Computed values

HISS predicts that C6H6N4O2 (P-1) (remark: doubtful) has an electron effective mass of 2.80 electron masses. HISS gives beta-Mg2V2O7 (-1% strain applied along the [010] axis) (remark: doubtful: the cell isn't fully relaxed) an electron effective mass of 4.85 electron masses. WC gives hexagonal InGaS3 (P61) (uniaxially strained by -4.5% along [0001], zero transverse strain) an electron effective mass of 0.22 electron masses. BLYP+D3 predicts that monoclinic Cd3Zn3SSe5 (Cm) has an electron effective mass of 0.09 electron masses.